Computed values

The (100) surface plane of okayamalite (Ca2B2SiO7) (7.1 Å film) was studied in r2SCAN meta-GGA, where its ionization potential equals 6.08 eV.
Within r2SCAN meta-GGA, the (10-10) surface plane of MgCuAs (space group P63mc) (7.1 Å film) is found to have an ionization potential of 4.44 eV.
Within DFT-LDA, the (100) surface plane of CsRbH2Cl4 (space group I422) (10.7 Å film) is found to have an ionization potential of 7.06 eV.
The (001) surface plane of SrZnCl4 (space group I41/a) (3.6 Å film) was studied in HSE06 hybrid DFT, where its ionization potential equals 8.46 eV.
The (100) surface plane of hafnium germanate (space group P4/nbm) (12.7 Å film) was studied in r2SCAN meta-GGA, where its ionization potential equals 7.85 eV.
A sheet of GeP (space group R3m) (3 layers) was studied in HSE12 (remark: doubtful), where its ionization potential equals 5.46 eV.
Within SCAN, the (001) surface plane of magnesium sesquicarbide (space group Pnnm) (7.4 Å film) is found to have an ionization potential of 3.86 eV.
Within mBEEF, the (11-20) surface plane of lanthanum scandate (space group P-6m2) (17.8 Å film) is found to have an ionization potential of 5.31 eV.
Within DFT (PBEsol), a (010) slab of CaInBr3 (about 14 Å thick, with Ag for the outermost In) is found to have an ionization potential of 6.08 eV.
Within r2SCAN meta-GGA, the (11-20) surface plane of CsTlO2 (space group R-3m) (7.1 Å film) is found to have an ionization potential of 4.32 eV.
Within DFT-LDA, a 2D sheet of LuInI6 (space group C2) (1 layer) is found to have an ionization potential of 6.63 eV.
Within HSE06 hybrid DFT, the (110) surface of YMoN3 (space group P21/m) (6.0 Å film) is found to have an ionization potential of 6.10 eV.
Within r²SCAN+rVV10, the (100) surface of K3H2F (space group Immm) (9.7 Å film) is found to have an ionization potential of 3.69 eV.
The (11-20) surface plane of LuBiO3 (space group R3c) (8.8 Å film) was studied in r²SCAN+D4, where its ionization potential equals 5.85 eV.
The (100) surface plane of InGa2P2Sb (space group Imm2) (8.1 Å film) was studied in DFT (PBEsol), where its ionization potential equals 4.75 eV.
Within r2SCAN meta-GGA, a (11-20) film of YTlGeBr6 (about 14 Å thick (on the ordered crystal's own axes)) is found to have an ionization potential of 6.74 eV.